DFT results

When cubic Mg4PtZn [F-43m] is calculated with DFT (r2SCAN), the C11 is 110 GPa, the C12 is 28.0 GPa and the C44 is 19.5 GPa. When hexagonal Ca7H12Br2 [P-6] is calculated with DFT (r2SCAN), the electron density-of-states effective mass is 4.1 mₑ, the effective DOS Nc (T = 300 K) is 2.1e+20 per cm³, the energy distance from the lowest conduction band to the next is 0.09 eV, the hole effective mass mp* is 3.7 mₑ, the hole DOS mass mdh is 8.3 mₑ and the 300 K effective density of valence-band states NV is 6e+20 per cm³. When RhPdAl2 [P4/mmm] is calculated with DFT (r2SCAN), the DOS at the Fermi level is 0.41 per eV per atom. When tetragonal CsPb [I41/acd] is calculated with DFT (r2SCAN), the formation energy is -0.4 eV/atom. We ran DFT (r2SCAN) on monoclinic Li2MnPuSe4 [P2/m] and found that its intraband plasma frequency is 1.15 eV, its √⟨v_F²⟩ is 1.71 ×10⁵ m/s, its ρ0λ product is 77.6 ×10⁻¹⁶ Ω m², its min. plasma freq. is 0.87 eV, its maximum Drude plasma frequency is 1.43 eV and its resistivity–mean free path product along the best axis is 55.1 ×10⁻¹⁶ Ω m². We ran r2SCAN shifted to the HSE06 gap on monoclinic Rb3Ba2RhO6 [C2/m] and found that its n∞ is 2.28, its clamped-ion dielectric permittivity ε(∞) is 5.19, its refractive index at 589 nm is 1.86, its Δn (long-wavelength limit) is 0.196, its birefringence value (Δn) at λ = 589 nm is 0.640 and its direct-transition absorption onset at α = 1 × 10⁴ cm⁻¹ is 1.62 eV. We ran DFT (r2SCAN) on hexagonal TmPdIn [P-62m] and found that its absorptive part of the interband relative permittivity at 3 eV is 11 and its absorptive part of the interband relative permittivity at 5 eV is 6.7. We ran r2SCAN+U on rhombohedral BaCe(CO3)2F [R-3m] and found that its electron density-of-states effective mass is 16 mₑ, its effective DOS Nc (T = 300 K) is 1.6e+21 per cm³, its energy of the next same-spin conduction band above the lowest conduction band is 0.00 eV, its energy of the opposite-spin conduction band minimum above the CBM is 0.89 eV, its hole DOS mass mdh is 30 mₑ and its 300 K effective density of valence-band states NV is 4.2e+21 per cm³. When rhombohedral Li3AmTe3 [R-3] is calculated with r2SCAN+rVV10, the Li–Te nearest-neighbor distance is 2.76 Å and the Am–Te nearest-neighbor distance is 3.14 Å. We ran DFT (r2SCAN) on tetragonal Ta2Pd9Te [P4/mmm] and found that its Ta 5d electron count per atom (filled states) is 3.6, its centre of gravity of the occupied Ta 5d states with respect to the Fermi energy is -3.95 eV, its Pd 4d electron count per atom (filled states) is 9.2, its centre of gravity of the occupied Pd 4d states with respect to the Fermi energy is -3.66 eV, its Te 5s electron count per atom (filled states) is 1.8 and its centre of gravity of the occupied Te 5s states with respect to the Fermi energy is -12.17 eV. We ran DFT (r2SCAN) on cubic Sr2ZnMoO6 [Fm-3m] and found that its avg. Bader charge (Sr) is 1.66 e, its avg. Bader charge (Zn) is 1.41 e, its avg. Bader charge (Mo) is 2.86 e and its avg. Bader charge (O) is -1.26 e. We ran hybrid DFT (HSE06) on tetragonal SrV2F12 [P-4m2] and found that its calculated electronic band gap is 4.8 eV. When FrAm2Cl8 [C2/m] is calculated with r2SCAN+rVV10, the 6d-projected local density of states at the Fermi level per eV per americium atom is 0.017, the 5f-projected local density of states at the Fermi level per eV per americium atom is 2.17 and the 3p-projected local density of states at the Fermi level per eV per chlorine atom is 0.32. When triclinic Co2Ti3Sb(PO4)6 [P1] is calculated with r2SCAN+U, the μ_0M_s is 0.13 T. We ran DFT (r2SCAN) on monoclinic La2Pt6BSb [Cm] and found that its resistivity × MFP, worst axis is 30.0 ×10⁻¹⁶ Ω m². When monoclinic Pb2In(PO4)(P2O7) [P21/c] is calculated with DFT (r2SCAN), the C11 is 146 GPa, the C12 is 38.2 GPa, the C13 is 37.3 GPa, the C22 is 77.8 GPa, the C23 is 31.1 GPa and the C33 is 117 GPa. We ran r2SCAN+rVV10 on trigonal Na2Ru(OH)6 [P-3] and found that its mh (∥ ab) is 14 mₑ and its hole effective mass along [001] is 12 mₑ. When tetragonal Zr5Ni2Ir [I4/mcm] is calculated with DFT (r2SCAN), the shortest Ni–Ni distance is 2.37 Å, the Zr–Ni nearest-neighbor distance is 2.57 Å and the Zr–Ir nearest-neighbor distance is 2.80 Å. We ran r2SCAN+rVV10 on monoclinic Cs3KAg2Sb2 [Pm] and found that its effective mass of electrons is 0.50 mₑ. When rhombohedral InNbF6 [R-3] is calculated with DFT (r2SCAN), the electron density-of-states effective mass is 16 mₑ, the effective DOS Nc (T = 300 K) is 1.6e+21 per cm³, the energy distance from the lowest conduction band to the next is 0.01 eV, the hole effective mass mp* is 1.7 mₑ, the hole DOS mass mdh is 3.4 mₑ and the 300 K effective density of valence-band states NV is 1.6e+20 per cm³. When monoclinic Rb2(NH3)2C2 [C2/m] is calculated with DFT (r2SCAN), the C46 is -1.4 GPa. We ran r2SCAN+rVV10 on La2AgSnSe5 [Cmc21] and found that its resistivity × MFP, worst axis is 53.4 ×10⁻¹⁶ Ω m². We ran DFT (r2SCAN) on hexagonal Ti3Cu4Ge2 [P-62m] (remark: metallic, and in good metals electrons carry most of the heat) and found that its bulk/shear modulus ratio is 1.96, its longitudinal sound velocity vL is 5.98 km s⁻¹, its S-wave velocity VS is 3.30 km s⁻¹, its Debye velocity is 3.68 km s⁻¹, its characteristic Debye temperature Θ is 454 K and its minimum lattice thermal conductivity κ_min is 1.2 W/m-K. When orthorhombic Cs2NaGdSb2 [Ibam] is calculated with hybrid DFT (HSE06), the calculated minimum direct band gap is 1.74 eV and the calculated Eg (with SOC) is 1.69 eV. When monoclinic CsAg2Br2F [P21/m] is calculated with r2SCAN+rVV10 shifted to the HSE06 gap, the refractive index at 589 nm for light polarized at 38° to a is 1.94, the b-axis refractive index at 589 nm is 1.99 and the n(589 nm) at 49° from c is 2.04. When trigonal TlAsTeO6 [P312] is calculated with DFT (r2SCAN), the As–O nearest-neighbor distance is 1.85 Å, the Te–O nearest-neighbor distance is 1.94 Å and the Tl–O nearest-neighbor distance is 2.86 Å. We ran DFT (r2SCAN) on HoNiP [P63/mmc] and found that its incompressibility is 137 GPa. When tetragonal LaCoPdGe2 [I-4m2] is calculated with DFT (r2SCAN), the intraband plasma frequency is 3.15 eV, the √⟨v_F²⟩ is 4.31 ×10⁵ m/s, the ρ0λ product is 22.3 ×10⁻¹⁶ Ω m², the min. plasma freq. is 2.66 eV, the maximum Drude plasma frequency is 3.94 eV and the resistivity–mean free path product along the best axis is 14.7 ×10⁻¹⁶ Ω m². When tetragonal Ba5ZnI4 [I4/m] is calculated with r2SCAN+rVV10, the cell volume per atom is 42 Å³ per atom. We ran r2SCAN+rVV10 on triclinic C22H22I8N4S4 [P-1] and found that its C 2p electron count per atom (filled states) is 2.7, its band center ε_2p − E_VBM of occupied C states is -5.40 eV, its H 1s electron count per atom (filled states) is 0.6, its band center ε_1s − E_VBM of occupied H states is -6.36 eV, its N 2p electron count per atom (filled states) is 3.3 and its band center ε_2p − E_VBM of occupied N states is -5.55 eV. When tetragonal MoCrIr2 [P4/mmm] is calculated with DFT (r2SCAN), the bare intraband plasma frequency ħω_p is 5.66 eV, the smallest principal value of unscreened ħω_p is 4.78 eV, the lowest bulk plasmon energy is 12.60 eV, the solar absorptance at zero transmittance is 34 %, the visible transmittance T_vis at a film thickness of 10 nm is 11 % and the spectral extent of optical hyperbolicity is 0.00 eV. When CaPdN [P42/mmc] is calculated with DFT (r2SCAN), the EFG tensor eigenvalue Vzz for Ca is -0.61 ×10²¹ V/m², the Ca-site field-gradient asymmetry parameter is 0.00, the abs(CQ) for Ca is 0.603 MHz, the maximum calcium nuclear quadrupole resonance (NQR) frequency is 0.129 MHz, the EFG tensor eigenvalue Vzz for N is -1.42 ×10²¹ V/m² and the N-site field-gradient asymmetry parameter is 0.17.